Computed values

Task: estimate the rev-vdW-DF2 on r2SCAN+rVV10 geometries result for Co adatom on free-standing O-doped 1H-MoSe2 monolayer (one upper-face Se replaced by O) (remark: the same calculation in r2SCAN+rVV10 missed its lab check).
Answer: E_ads at the most favorable site, referenced to the isolated atom, positive for binding 2.09 eV, E_TS − E_free atom for penetration through the sheet -0.94 eV, energy relative to an adatom on the pristine sheet at its deepest site 0.24 eV and saddle-point energy for permeation through the sheet, relative to an adatom on the pristine sheet 1.39 eV

Task: estimate the RPBE on r2SCAN+rVV10 geometries result for a lone Pb atom on free-standing graphene with a triangular tetravacancy (central C and its three neighbours missing) singly H-terminated at its 6 rim sites (remark: the same calculation in r2SCAN+rVV10 missed its lab check).
Answer: E_ads at the most favorable site, referenced to the isolated atom, positive for binding 0.74 eV, E_TS − E_free atom for penetration through the sheet 0.78 eV, energy relative to an adatom on the pristine sheet at its deepest site -0.76 eV and saddle-point energy for permeation through the sheet, relative to an adatom on the pristine sheet 0.75 eV

Task: estimate the RPBE-D3(0) on r2SCAN+rVV10 geometries result for a single S atom on a pristine freestanding h-BN monolayer (remark: barely checked against measurements).
Answer: binding energy E_b at the lowest-energy site (with respect to the isolated atom, positive for binding) 0.72 eV

Q: What does HSE06+rVV10 on r2SCAN+rVV10 geometries give for free-standing h-BN monolayer with one six-membered ring removed, plus one V adatom (remark: the same calculation in r2SCAN+rVV10 missed its lab check)?
A: The E_ads at the most favorable site, referenced to the isolated atom, positive for binding is 5.48 eV and the energy relative to an adatom on the pristine sheet at its deepest site is -4.93 eV.

Q: What does rev-vdW-DF2 on r2SCAN+rVV10 geometries give for lone Sb atom on a substrate-free pristine 1H-MoSe2 single layer (remark: the same calculation in r2SCAN+rVV10 missed its lab check)?
A: The E_ads at the most favorable site, referenced to the isolated atom, positive for binding is 0.35 eV and the E_TS − E_free atom for penetration through the sheet is 3.97 eV.

Task: estimate the RPBE on r2SCAN+rVV10 geometries result for one Ag atom on free-standing monolayer h-BN with a single B vacancy whose 3 rim atoms are replaced by O (remark: the same calculation in r2SCAN+rVV10 missed its lab check).
Answer: E_ads at the most favorable site, referenced to the isolated atom, positive for binding -0.30 eV, E_TS − E_free atom for penetration through the sheet 4.06 eV, energy relative to an adatom on the pristine sheet at its deepest site 0.08 eV and saddle-point energy for permeation through the sheet, relative to an adatom on the pristine sheet 3.84 eV

Q: What does rev-vdW-DF2 on r2SCAN+rVV10 geometries give for single Fe atom on freestanding 1H-MoSe2 monolayer with an Se divacancy formed by removing the top and bottom Se atoms of one column (remark: the same calculation in r2SCAN+rVV10 missed its lab check)?
A: The E_ads at the most favorable site, referenced to the isolated atom, positive for binding is 3.63 eV, the E_TS − E_free atom for penetration through the sheet is -2.36 eV, the energy relative to an adatom on the pristine sheet at its deepest site is -1.78 eV and the saddle-point energy for permeation through the sheet, relative to an adatom on the pristine sheet is -0.50 eV.

Task: estimate the rev-vdW-DF2 on r2SCAN+rVV10 geometries result for single Na atom on free-standing ML 1H-WSe2 with an in-plane Se divacancy, both vacancies in the top face at adjacent sites (remark: the same calculation in r2SCAN+rVV10 missed its lab check).
Answer: E_ads at the most favorable site, referenced to the isolated atom, positive for binding 1.80 eV, E_TS − E_free atom for penetration through the sheet 4.06 eV, energy relative to an adatom on the pristine sheet at its deepest site -1.28 eV and saddle-point energy for permeation through the sheet, relative to an adatom on the pristine sheet 4.58 eV

Q: What does r2SCAN+rVV10 give for lone sodium atom on a free-standing one-layer 1H-MoSe2 membrane with a small pore of two neighbouring missing Se columns (remark: this method missed its lab check)?
A: The E_ads at the most favorable site, referenced to the isolated atom, positive for binding is 2.72 eV, the E_TS − E_free atom for penetration through the sheet is -0.66 eV, the energy at the most stable site relative to bulk Na is -1.59 eV, the energy relative to bulk Na at the transition state for passing through is 0.47 eV, the energy relative to an adatom on the pristine sheet at its deepest site is -1.53 eV and the saddle-point energy for permeation through the sheet, relative to an adatom on the pristine sheet is 0.52 eV.

Q: What does r2SCAN+rVV10 give for one In atom on free-standing monolayer 1H-MoTe2 with two Te vacancies, one in each face and as close as they can be (remark: this method missed its lab check)?
A: The E_ads at the most favorable site, referenced to the isolated atom, positive for binding is 2.56 eV, the energy at the most stable site relative to bulk In is 0.09 eV and the energy relative to an adatom on the pristine sheet at its deepest site is -1.29 eV.

Q: What does RPBE on r2SCAN+rVV10 geometries give for Cu adatom on a free-standing 1H-MoS2 monolayer containing a single top-layer S vacancy (remark: the same calculation in r2SCAN+rVV10 missed its lab check)?
A: The E_ads at the most favorable site, referenced to the isolated atom, positive for binding is 2.24 eV, the E_TS − E_free atom for penetration through the sheet is 3.01 eV, the energy relative to an adatom on the pristine sheet at its deepest site is -1.46 eV and the saddle-point energy for permeation through the sheet, relative to an adatom on the pristine sheet is 3.78 eV.

Task: estimate the rev-vdW-DF2 on r2SCAN+rVV10 geometries result for isolated Mn atom on defective free-standing ML 1T-PtS2 (one V_S, upper S sublayer) (remark: the same calculation in r2SCAN+rVV10 missed its lab check; a lower state that displaces an atom of the sheet isn't counted).
Answer: E_ads at the most favorable site, referenced to the isolated atom, positive for binding 3.78 eV and energy relative to an adatom on the pristine sheet at its deepest site -1.08 eV